When an O atom (neighbours Zn at 2.02 Å (which has 3 O), In at 2.16 Å (5 O), In at 2.20 Å (6 O), In at 2.24 Å (6 O); 3.2 Å from the defect) at interstitial H (charge -1; as H on metal; nearest metals Zn at 1.6 Å, Zn at 1.7 Å, In at 2.9 Å, In at 3.3 Å and Zn at 3.6 Å) in a-In-Zn-O (cation ratio In:Zn = 2:1) is calculated with LAK ΔSCF on r2SCAN geometries (remark: not checked against measurements; a learned potential made the glass; usually not the lowest form at this charge; includes a lasting rearrangement of the glass; without the cell's charged background, about 0.2 eV higher per unit of positive charge), the core-electron binding energy shift ΔCEBE of O 1s from the O mean in the defect-free film is 0.28 eV.
When Mg_5 on Ru(0001)-(2×2)-O (0.25 ML, hcp sites) (lowest-energy 3D or upright configuration) is calculated with r2SCAN+rVV10 (remark: the slab's magnetism may be an artefact), the shortest intracluster Mg–Mg distance is 2.91 Å, the min. distance to a surface oxygen atom is 2.01 Å, the μ_spin(cluster), Hirshfeld is 0.2 Bohr magnetons and the E_adh (vs. isolated cluster at its as-adsorbed geometry, positive if bound) is 7.44 eV.
We ran r2SCAN+rVV10//rev-vdW-DF2 on MoCl₅ adsorbed on the Mo(321) surface precovered with 10.8 × 10^14 H atoms/cm² (supercell area of 1.11 nm²) (remark: the same calculation in rev-vdW-DF2 missed its lab check on clean surfaces; it may split as it lands; an adsorbed state may be short-lived) and found that its coverage-induced change in adsorption energy from the clean surface (positive if weaker) is 1.78 eV.
When CH₃CH₂CH₂CH₃ adsorbed on the Al/Cu-terminated (101) surface of θ-CuAl₂ is calculated with rev-vdW-DF2, the change in zero-point energy upon adsorption is 0 eV, the total net Bader charge summed over the adsorbate atoms is -0.08 e, the adsorption-induced work function change at a coverage of one adsorbate per 1.41 nm² is -0.11 eV and the largest harmonic frequency of the adsorbed species is 3002 1/cm.
We ran r2SCAN with semicore states on an O atom (bonded to 3 Ga at 1.83 to 1.89 Å) (the 3rd highest in coupling of 3 such) in am-Ga₂O₃ (defect-free, melt-quenched sample 6) (remark: such values missed their lab check; a learned potential made the glass) and found that its C_Q (e²qQ/h) of ¹⁷O is 6.02 MHz.
When Ge_Zn-doped Zn₂SnO₄ (P₄₁₂₂) at 3.12% Zn-site occupancy, 7.7×10²⁰ cm⁻³ (r2SCAN cell dimensions of the dopant-free crystal, periodic neutral dopants on 6-coordinate sites with O ligands, local point group 2, spin-orbit effects excluded) is calculated with LAK on r2SCAN geometries (remark: not checked against measurements; another form is close in energy, and other methods may prefer it), the Fermi level position above the conduction band edge of the undoped host in the rigid-band approximation (RBA) at the same electron count is 1.361 eV and the rigid-band density of states at the Fermi level of the undoped host at the same electron concentration is 2.2e+21 per eV per cm³.
We ran r2SCAN+rVV10 on a gain peak (mostly the rock of CH3 bonded to N; the lower in wavenumber of 2 such) in the infrared difference spectrum (after less before, reacting groups only, field normal to the surface, 20 cm-1 line width) of the step SiMe3(NMe2) → SiMe3* + NMe2* on clean (111) surface of aluminum (1.1 nm² surface cell) (remark: not checked against measurements; the product may have lower forms) and found that its IR intensity gain per cell, expressed as a single line of equal peak height is 1.6 km/mol.
We ran RPBE//r2SCAN+rVV10 on the etch step (*Ge)2(*GeH)Ge• + NF3(g) → (*Ge)2(*GeH)GeF + NF2(g) (the dangling bond taking F from NF3) on dimerized Ge(100)-(2×1) with one terminal Ge-H bond per dimer atom (cell area 1.28 nm²) (remark: not checked against measurements) and found that its reactant adsorption energy (negative if bound) is 0.11 eV, its reaction energy from separated reactants to separated products is -2.07 eV, its energy change on forming the adsorbed products from the separated reactants is -1.95 eV and its desorption energy of the gas-phase product is -0.12 eV.
When an unsupported 0.66-nm-thick nanosheet with (112) faces, made of NbP (niobium phosphide) in I4₁md, tetragonal (thickness: 6 atomic layers, non-equivalent faces, top termination: Nb, top-side adsorbate: O (ordered, 3.4 atoms/nm²), T = 300 K, J ∥ [111̄]) is calculated with PBEsol on rescaled r2SCAN geometries (remark: not checked against measurements), the width-normalised Sharvin conductance GSh/W is 2.16 G₀/nm, the Sharvin conductance per unit cross section GSh/A is 0.257 ×10¹⁵ S/m², the (G_bal/A)/(G_bal/A)_bulk is 6.68 and the electrical conductivity normalized to the bulk value for the same constant relaxation time is 3.84.
We ran PBEsol ΔSCF on r2SCAN geometries on Li on Mg's site in MgO in Fm-3m (charge -1, atom: O with 5 Mg at 2.04 to 2.07 Å and 1 Li at 2.16 Å, 2.2 Å from the defect) (remark: such values missed their lab check) and found that its change in oxygen 1s binding energy from its perfect-crystal value is -0.73 eV.
When O absorbed interstitially below the stepped Ir(211) surface (most favorable subsurface site in the top 2.15 Å for the most weakly adsorbed atom at a coverage of 15.1 O atoms per nm² (11 per supercell), the rest left on the surface) is calculated with rev-vdW-DF2, the vibrational wavenumber of O in the frozen host (lowest of its three modes) is 513 1/cm, the middle of the three vibrational frequencies of O (host atoms fixed) is 558 1/cm and the O local vibrational mode (LVM) frequency, highest of three, host frozen is 594 1/cm.
When Si on Mo's site in a stack of monoclinic HfO2(010) between Mo(110) electrodes (in the interfacial atomic layer of the electrode at interface 1, 10 Mo and 1 O nearest neighbours, areal density 9.4×10¹³ cm⁻²) is calculated with HSE06 (remark: one site in one model), the net atomic charge of Si from Bader analysis is -0.52 e.